Relaxed structures from a DFT study of W on Hf's site next to a vacancy of O in HfZrO4 (Pc); polar orthorhombic phase, Hf and Zr in alternate (001) planes, on the O site with 2 Hf and 2 Zr at a mean 2.19 Å

They can include metastable forms, forms that only their symmetry keeps from distorting, and reference structures, such as a clean host or a free molecule. Many lattices were held, and may come from another functional. Learned potentials proposed many of the starting structures, and made any amorphous part.

A supercell with the defect (23 Hf, 95 O, 1 W and 24 Zr atoms, charge +1, net moment 1 μB), relaxed in HSE06:
143
Lattice="-5.2731 -10.1022 5.0861 -5.25 5.0511 -10.1482 5.2808 -5.0511 -10.1641" pbc="T T T"
Zr -0.145 -1.198 -17.769
O -1.402 -4.865 -16.492
O -1.528 0.092 -16.486
O -0.683 -2.234 -15.945
Hf -2.429 -6.231 -15.222
Hf 0.218 -3.9 -15.22
Hf -2.37 -1.261 -15.153
O -3.824 -0.151 -14.125
O -3.811 -5.218 -13.967
O -1.171 -4.88 -13.957
O -1.157 0.161 -13.955
O -4.512 -2.846 -13.457
O -4.548 -7.913 -13.429
O -1.914 -7.232 -13.423
O 0.735 -2.875 -13.43
O -1.889 -2.197 -13.393
Zr -2.783 -8.914 -12.676
Zr -5.414 -6.238 -12.685
Zr -0.14 -6.244 -12.663
Zr -2.776 -3.896 -12.663
Zr 2.505 -3.868 -12.671
Zr -0.104 -1.187 -12.666
Zr -2.773 1.186 -12.733
O -4.023 -0.183 -11.475
O -4.084 -10.269 -11.399
O -1.426 -9.939 -11.406
O -4.047 -5.235 -11.403
O -1.406 -4.876 -11.397
O 3.867 -4.877 -11.407
O -1.398 0.187 -11.42
O 1.23 -5.236 -11.349
O -3.361 -7.896 -10.863
O -6.041 -7.311 -10.913
O -0.729 -7.263 -10.877
O -3.344 -2.855 -10.877
O 1.923 -2.847 -10.883
O -5.977 -2.203 -10.908
O -0.703 -2.2 -10.872
O -3.357 2.21 -10.932
Hf -2.439 -1.169 -10.169
Hf -5.067 1.174 -10.166
Hf -2.444 -11.294 -10.138
Hf -5.075 -8.918 -10.123
Hf 0.187 -8.929 -10.144
Hf -2.441 -6.228 -10.132
Hf 2.828 -6.225 -10.127
Hf -5.078 -3.865 -10.142
Hf 0.189 -3.855 -10.127
O -3.806 -10.281 -8.875
O -1.184 -9.93 -8.882
O -3.813 -5.217 -8.883
O -6.449 -4.895 -8.893
O -1.178 -4.866 -8.878
O 4.082 -4.87 -8.886
O -3.818 -0.174 -8.915
O -6.45 0.17 -8.906
O -1.186 0.185 -8.896
O 1.452 -5.259 -8.734
O -4.536 -7.911 -8.358
O 0.705 -7.922 -8.37
O 3.368 -7.258 -8.379
O -7.16 -7.244 -8.356
O 0.73 -2.824 -8.391
O -7.175 -2.193 -8.368
O -1.916 -2.173 -8.367
O -4.541 2.183 -8.372
O -1.91 -12.294 -8.349
O -1.908 -7.206 -8.324
O -4.549 -2.864 -8.348
Zr -0.141 -11.293 -7.603
Zr -2.766 -8.916 -7.602
Zr 2.476 -8.921 -7.64
Zr -5.398 -6.229 -7.595
Zr -0.155 -6.222 -7.586
Zr -8.045 -3.86 -7.593
Zr -2.773 -3.844 -7.612
Zr 2.465 -3.817 -7.561
Zr -5.42 -1.182 -7.608
Zr -0.151 -1.171 -7.633
Zr -2.78 1.181 -7.611
O -4.03 -10.272 -6.32
O 1.229 -10.254 -6.334
O -1.402 -9.912 -6.327
O -9.305 -5.23 -6.318
O -4.011 -5.228 -6.33
O -6.664 -4.868 -6.329
O -1.344 -4.831 -6.322
O -4.038 -0.19 -6.332
O -1.402 0.134 -6.33
O 1.858 -7.798 -5.891
O -0.722 -12.295 -5.792
O -3.347 -7.894 -5.801
O -5.98 -7.238 -5.793
O -0.715 -7.229 -5.795
O -3.349 -2.852 -5.795
O -8.623 -2.842 -5.799
O -0.723 -2.294 -5.812
O -5.986 -2.2 -5.798
O -3.345 2.189 -5.806
O 1.863 -2.951 -5.73
Hf 0.18 -13.983 -5.07
Hf -2.451 -11.272 -5.065
Hf -5.081 -8.909 -5.064
Hf 0.178 -8.919 -5.08
Hf -7.717 -6.228 -5.066
Hf -2.449 -6.217 -5.077
Hf -5.078 -3.872 -5.062
W 0.162 -3.885 -5.127
Hf -2.449 -1.188 -5.051
O -1.141 -4.845 -3.884
O -3.827 -10.261 -3.803
O -1.19 -9.908 -3.808
O -9.089 -5.229 -3.794
O -3.805 -5.213 -3.805
O -6.455 -4.875 -3.802
O -3.812 -0.189 -3.787
O -1.176 0.16 -3.805
O 0.718 -2.879 -3.354
O -1.947 -12.259 -3.264
O -4.555 -7.913 -3.266
O -7.193 -7.243 -3.28
O -1.927 -7.212 -3.283
O -4.564 -2.862 -3.269
O -1.924 -2.18 -3.267
Zr -0.156 -6.236 -2.571
Zr -2.785 -8.91 -2.524
Zr -5.428 -6.237 -2.52
Zr -2.794 -3.845 -2.516
Zr -0.141 -1.212 -2.533
O -1.413 -4.877 -1.291
O -4.044 -10.329 -1.24
O -1.421 -9.936 -1.25
O -4.056 -5.233 -1.248
O -3.359 -7.92 -0.722
O -5.997 -7.27 -0.72
O -3.365 -2.848 -0.719
O -0.739 -2.207 -0.73
Hf -2.459 -11.277 0.024
Hf -5.087 -8.935 0.019
Hf -2.454 -6.232 -0.009
O -3.822 -10.281 1.279
O -3.831 -5.242 1.267
O -4.566 -7.923 1.805

A supercell with the defect (23 Hf, 95 O, 1 W and 24 Zr atoms, charge +1, net moment 3 μB), relaxed in HSE06:
143
Lattice="-5.2731 -10.1022 5.0861 -5.25 5.0511 -10.1482 5.2808 -5.0511 -10.1641" pbc="T T T"
Zr -0.153 -1.199 -17.764
O -1.4 -4.862 -16.485
O -1.585 0.068 -16.487
O -0.675 -2.242 -15.935
Hf -2.424 -6.233 -15.219
Hf 0.231 -3.911 -15.211
Hf -2.339 -1.293 -15.117
O -3.837 -0.19 -14.12
O -3.808 -5.216 -13.966
O -1.169 -4.88 -13.955
O -1.15 0.151 -13.95
O -4.506 -2.845 -13.46
O -4.542 -7.904 -13.441
O -1.912 -7.228 -13.416
O 0.743 -2.871 -13.426
O -1.868 -2.209 -13.368
Zr -2.79 -8.912 -12.681
Zr -5.399 -6.224 -12.695
Zr -0.133 -6.242 -12.66
Zr -2.779 -3.898 -12.656
Zr 2.508 -3.865 -12.666
Zr -0.091 -1.192 -12.653
Zr -2.772 1.173 -12.725
O -4.026 -0.181 -11.472
O -4.105 -10.257 -11.397
O -1.433 -9.933 -11.41
O -4.045 -5.233 -11.401
O -1.405 -4.874 -11.402
O 3.866 -4.876 -11.399
O -1.396 0.185 -11.415
O 1.23 -5.233 -11.323
O -3.368 -7.891 -10.869
O -6.048 -7.328 -10.949
O -0.729 -7.258 -10.87
O -3.342 -2.857 -10.872
O 1.926 -2.839 -10.877
O -5.978 -2.207 -10.906
O -0.697 -2.198 -10.862
O -3.357 2.208 -10.931
Hf 0.186 -8.934 -10.159
Hf -2.453 -6.217 -10.153
Hf -2.436 -1.17 -10.158
Hf -5.071 1.176 -10.162
Hf -2.443 -11.292 -10.136
Hf -5.08 -8.908 -10.118
Hf 2.821 -6.231 -10.116
Hf -5.08 -3.861 -10.132
Hf 0.189 -3.848 -10.114
O -3.807 -10.28 -8.871
O -1.185 -9.925 -8.886
O -3.813 -5.221 -8.88
O -6.452 -4.897 -8.893
O -1.19 -4.876 -8.89
O 4.083 -4.857 -8.881
O -3.82 -0.173 -8.911
O -6.449 0.172 -8.891
O -1.185 0.179 -8.886
O 1.447 -5.258 -8.677
O -4.535 -7.907 -8.364
O 0.703 -7.937 -8.376
O -7.162 -7.262 -8.377
O 3.366 -7.26 -8.376
O 0.74 -2.829 -8.384
O -7.171 -2.193 -8.363
O -1.916 -2.183 -8.368
O -4.546 2.188 -8.367
O -1.909 -12.287 -8.346
O -1.911 -7.22 -8.348
O -4.55 -2.865 -8.343
Zr -0.136 -11.29 -7.611
Zr -2.779 -8.924 -7.599
Zr 2.483 -8.927 -7.639
Zr -0.214 -6.283 -7.629
Zr -5.407 -6.228 -7.594
Zr -8.047 -3.865 -7.601
Zr -2.769 -3.847 -7.6
Zr 2.517 -3.761 -7.604
Zr -5.417 -1.182 -7.602
Zr -0.156 -1.182 -7.594
Zr -2.779 1.183 -7.611
O -4.025 -10.265 -6.318
O 1.233 -10.244 -6.332
O -1.397 -9.901 -6.334
O -9.306 -5.226 -6.319
O -4.015 -5.228 -6.331
O -6.667 -4.871 -6.332
O -1.331 -4.843 -6.333
O -4.03 -0.194 -6.327
O -1.404 0.185 -6.325
O 1.852 -7.773 -5.902
O -0.717 -12.29 -5.809
O -3.348 -7.888 -5.805
O -5.985 -7.241 -5.796
O -0.718 -7.224 -5.812
O -3.352 -2.86 -5.786
O 1.861 -2.9 -5.822
O -8.618 -2.841 -5.801
O -5.985 -2.196 -5.793
O -0.742 -2.194 -5.811
O -3.346 2.197 -5.805
Hf 0.183 -13.975 -5.076
Hf -2.445 -11.253 -5.083
Hf 0.183 -8.91 -5.078
Hf -7.723 -6.228 -5.066
Hf -2.451 -6.201 -5.068
Hf -5.083 -3.873 -5.06
W 0.159 -3.868 -5.06
Hf -2.431 -1.191 -5.057
Hf -5.082 -8.907 -5.049
O -3.811 -10.259 -3.806
O -1.179 -9.904 -3.815
O -9.098 -5.23 -3.794
O -3.838 -5.228 -3.807
O -6.471 -4.869 -3.805
O -1.22 -4.846 -3.822
O -3.816 -0.185 -3.768
O -1.181 0.176 -3.796
O -1.912 -12.252 -3.311
O -4.56 -7.913 -3.261
O -7.193 -7.241 -3.282
O -1.923 -7.227 -3.293
O -4.567 -2.867 -3.265
O 0.717 -2.879 -3.34
O -1.927 -2.17 -3.251
Zr -0.17 -6.228 -2.569
Zr -2.786 -8.911 -2.521
Zr -5.434 -6.232 -2.524
Zr -2.794 -3.857 -2.526
Zr -0.155 -1.195 -2.527
O -1.418 -9.947 -1.255
O -4.054 -5.231 -1.255
O -1.412 -4.873 -1.265
O -4.042 -10.292 -1.246
O -3.358 -7.909 -0.719
O -5.991 -7.248 -0.709
O -3.366 -2.846 -0.712
O -0.739 -2.198 -0.717
Hf -2.475 -11.288 0.006
Hf -5.091 -8.926 0.016
Hf -2.452 -6.232 -0.003
O -3.828 -10.29 1.275
O -3.831 -5.244 1.266
O -4.562 -7.922 1.807
